reaction NbH3Cp2* + H* → NbH3(Cp)* + CpH* on Si-terminated NbSi2(10-12); rev-vdW-DF2 (remark: the saddle is only one stage's, and another may be higher; the barrier may be far too high, as the path may not begin at the reactant's lowest pose; DFT didn't follow the whole path); Nb-C separation at the saddle point for the dissociating bond 2.31 Å; dTS(C-H), forming bond 1.57 Å; imaginary frequency of the transition state (magnitude, rigid slab) 1059 cm^-1; net Bader charge of the adsorbate at the transition state -1.75 e; ΔZPE‡ (forward) -0.12 eV